At the optB88-vdW//rev-vdW-DF2 level, the reaction dmap* → CH3N(CH3)CH2C(CH3)O* + H* on Al/Cu-terminated η2-CuAl(001) (axes b < c < a) (dmap: 1-dimethylamino-2-propoxide) (remark: not checked against measurements) shows a ΔE_rxn (species adsorbed separately) of 0.18 eV.

According to ωB97M-V//r2SCAN+rVV10, the reaction O-Zr(NMe2)3* + O → O-Zr(NMe2)2(NMeCH2)* + OH (hydrogen abstraction by a radical; following O-H* + Zr(NMe2)4 → O-Zr(NMe2)3* + HNMe2; the grafted Zr is bonded to one O and one OH of the surface) on alpha-cristobalite SiO2 (101) surface, single silanol coverage 4.9 /nm² (1.63 nm² supercell) (remark: not checked against measurements; the starting surface has a lower form) has a best-site reaction energy including product desorption, from separated reactants to separated products (best of the sites found) of -0.63 eV.

At the r2SCAN+rVV10 level, the reaction O-H* + O-In(OH)2* → (O)2In(OH)* + H2O (condensation; following O-H* + InMe3 → O-InMe2* + CH4 and then O-InMe2* + H2O → O-InMe(OH)* + CH4 and then O-InMe(OH)* + H2O → O-In(OH)2* + CH4; the grafted In is bonded to one O and two OH of the surface) on hydroxylated α-Al2O3(0001) (15.3 bridging OH nm⁻²) (cell area 1.37 nm²) (remark: not checked against measurements) shows a reaction energy to the separated products of 1.43 eV, an E_rxn to the separated products, at the best site found of 0.99 eV, a ΔEr to the adsorbed state, before desorption of 0.64 eV and a desorption energy of the gas-phase product of 0.79 eV.

At the RPBE//rev-vdW-DF2 level, SiH3Cl(ads) → SiH3(ads) + Cl(ads) on CoSi2(111) (Si termination, Co precoverage 5.4 nm⁻²) (supercell area of 1.12 nm²) (remark: not checked against measurements; an adsorbed state may be short-lived; it may split as it lands) shows a ΔE_rxn (species adsorbed separately) of -0.44 eV.

At the optB88-vdW//rev-vdW-DF2 level, the reaction acac* → CH3CCHC(CH3)O* + O* on Al-terminated NiAl(100) (acac: acetylacetonate) (remark: not checked against measurements) shows a ΔE_rxn (species adsorbed separately) of -1.03 eV.

According to optB88-vdW//rev-vdW-DF2, the reaction CH3* → CH2* + H* on Si-terminated NiSi2(111) precovered with 5.2 CH3 per nm² (supercell area of 1.15 nm²) (remark: not checked against measurements) has a ΔE_rxn (species adsorbed separately) of 0.86 eV.

According to ωB97M-V//r2SCAN+rVV10, the reaction In(CH3)3(g) → In(CH3)2* + CH3* (dissociative adsorption) at neighbouring atoms of two dimers in one row (bare Si and bare Si) on otherwise H-passivated Si(001)-2×1 surface (2.36 nm² supercell) (remark: not checked against measurements) has a ΔE_rxn from the separated reactants to the product of -3.60 eV.

According to r2SCAN+rVV10//rev-vdW-DF2, the reaction Sc(cyclo[CCHCHCHCH])CpCl* → ScCpCl* + cyclo[CCHCHCHCH]* on Sc/Si-terminated ScSi(010) (axes c < a < b) (remark: this method puts whole depositions too far uphill) has a ΔE_rxn (species adsorbed separately) of 1.00 eV.

According to RPBE//rev-vdW-DF2, the reaction Hf(cyclo[CCHCHCHCH])Cp(NH)Cl* → Hf(cyclo[CCHCHCHCH])CpCl* + NH* on Hf/N-terminated HfN(100) (remark: this method puts whole depositions too far uphill) has a ΔE_rxn (species adsorbed separately) of 1.21 eV.

At the r2SCAN+rVV10//rev-vdW-DF2 level, the elementary step SiH3SiHSiH3* → SiH3SiH* + SiH3* on Ti5Si3(0001) with mixed Si/Ti termination (remark: not checked against measurements; run without spin, with rev-vdW-DF2's change with spin added; the program warned about an electronic state) shows a ΔE_rxn (species adsorbed separately) of -1.20 eV.

According to r2SCAN+rVV10, the reaction NH2(g) + H* → NH3(g) (abstraction by a radical) at a surface N adatom on GaN(0001)-2×2, N adatom structure, H-covered (1.05 nm² supercell) (remark: not checked against measurements) has a ΔE_rxn from the separated reactants to the separated products of 0.04 eV.

At the optB88-vdW//rev-vdW-DF2 level, scission of surface-bound Al(CH3)2 into surface-bound Al(CH3) and CH3 on Rh(100) (remark: this method puts whole depositions too far uphill) shows a ΔE_rxn (species adsorbed separately) of -0.71 eV.